Computed values

Formula & Symmetry & System & Method & Remark & Result \\
\hline
hafnium vanadium oxide (HfV$_2$O$_6$) & Pbcn & double counting: following, bands: r2scan, kelvin: 600, wavelength: 633 & r2SCAN+DMFT at 600 K with a U on the anions & - & DMFT-calculated reflectivity R at λ = 633 nm 12 %; α(633 nm) from DMFT 2.5 per μm; E(α = 5 μm⁻¹) in DMFT (insulator) 1.6 eV; DMFT solar absorptance of an insulating film 200 nm thick 41 % \\
La2Fe2Se5 & Cmc21 & - & r2SCAN+DMFT at 600 K with no U on the anions & with a gap that is probably too wide & DMFT-calculated reflectivity R at λ = 633 nm 28 % \\
SrTiV3O10 & P-1 & double counting: following, bands: r2scan, kelvin: 600, wavelength: 633 & r2SCAN+DMFT at 600 K with no U on the anions & - & DMFT-calculated reflectivity R at λ = 633 nm 13 %; α(633 nm) from DMFT 2.3 per μm; E(α = 5 μm⁻¹) in DMFT (insulator) 1.3 eV; DMFT solar absorptance of an insulating film 200 nm thick 39 % \\